Relaxed structures from a DFT study of Zn2SnO4 (P4122) with Al on 6.25% of the Zn sites (1.5×10²¹ cm⁻³); periodic array of neutral dopants, site beside 6 O, at the undoped r2SCAN lattice

They can include metastable forms, forms that only their symmetry keeps from distorting, and reference structures, such as a clean host or a free molecule. Many lattices were held, and may come from another functional.

A doped cell (AlSn8Zn15O32), relaxed in r2SCAN on the undoped crystal's lattice:
{"group": "C2", "cell": {"a": 19.289, "b": 8.673, "c": 8.673, "beta": 116.72}, "sites": [["Al", "2b", 0, 0.069, 0.5], ["O", "4c", 0.0576, 0.1816, 0.1842], ["O", "4c", 0.0578, 0.9477, 0.4346], ["O", "4c", 0.0579, 0.4459, 0.4478], ["O", "4c", 0.0587, 0.9471, 0.9501], ["O", "4c", 0.059, 0.6811, 0.6822], ["O", "4c", 0.0635, 0.1928, 0.6781], ["O", "4c", 0.0653, 0.4324, 0.9316], ["O", "4c", 0.0658, 0.705, 0.2031], ["O", "4c", 0.1813, 0.9247, 0.3196], ["O", "4c", 0.1816, 0.4192, 0.8128], ["O", "4c", 0.1826, 0.188, 0.048], ["O", "4c", 0.183, 0.6918, 0.5527], ["O", "4c", 0.1892, 0.4448, 0.3111], ["O", "4c", 0.1907, 0.9427, 0.8119], ["O", "4c", 0.1922, 0.6793, 0.083], ["O", "4c", 0.1929, 0.1778, 0.5805], ["Sn", "4c", 0.0609, 0.9476, 0.1975], ["Sn", "4c", 0.0618, 0.4458, 0.6944], ["Sn", "4c", 0.1864, 0.6794, 0.3205], ["Sn", "4c", 0.1869, 0.1768, 0.8175], ["Zn", "2a", 0, 0.5666, 0], ["Zn", "4c", 0.0623, 0.7019, 0.4518], ["Zn", "4c", 0.0635, 0.2, 0.9565], ["Zn", "4c", 0.1252, 0.313, 0.3802], ["Zn", "4c", 0.1253, 0.8118, 0.8805], ["Zn", "4c", 0.1875, 0.4247, 0.0736], ["Zn", "4c", 0.1897, 0.9253, 0.576], ["Zn", "4c", 0.2497, 0.0586, 0.25]]}

A doped cell (1 Al, 32 O, 8 Sn and 15 Zn atoms), relaxed in r2SCAN on the undoped crystal's lattice:
56
Lattice="6.133 6.133 0 -6.133 6.133 0 0 6.133 8.6148" pbc="T T T"
Al -0.001 1.446 0.002
O 4.718 6.307 0.016
Zn -0.001 7.485 0.003
Sn -3.075 7.561 0.01
O -1.438 2.845 0.059
O -1.596 6.168 0.059
O -1.619 9.085 0.08
Zn 1.544 4.559 1.088
Zn 1.532 10.736 1.071
O -0.028 1.569 1.935
O -2.931 7.706 2.073
O -0.054 7.697 2.07
O 3.226 7.701 2.059
Sn -1.435 3.074 2.159
O -2.935 4.555 2.219
O -0.064 4.57 2.216
Zn -1.383 6.138 2.168
Sn -1.432 9.2 2.156
O -2.927 10.703 2.225
O -0.07 10.715 2.208
Zn -1.387 12.268 2.167
Zn -4.585 7.689 3.211
Zn 1.559 7.688 3.213
O -1.572 9.335 4.236
O 4.56 9.327 4.224
O -1.563 12.222 4.245
Zn 0.001 4.751 4.312
O -1.558 6.08 4.264
Sn -3.069 10.839 4.31
Sn 3.065 10.84 4.308
Zn -0.005 10.885 4.306
O 1.558 6.089 4.373
O -4.566 9.335 4.383
O 1.569 9.327 4.394
O 1.555 12.213 4.353
Zn -1.551 7.689 5.407
Zn -1.563 13.821 5.403
O -6.067 10.714 6.41
O -3.21 10.702 6.395
O 0.061 10.704 6.402
O 2.931 10.689 6.397
Zn 1.379 12.272 6.45
Zn 1.382 6.136 6.451
Sn 1.431 9.207 6.458
O 0.05 13.83 6.548
O 2.928 13.839 6.545
Sn 1.428 15.333 6.463
O 2.902 7.701 6.558
O 0.025 7.702 6.684
Zn -1.546 10.693 7.53
Zn 4.598 10.737 7.546
O 1.615 15.215 8.539
O 1.434 8.977 8.558
O 1.594 12.3 8.559
O -4.721 12.44 8.603
Sn 3.072 13.693 8.607
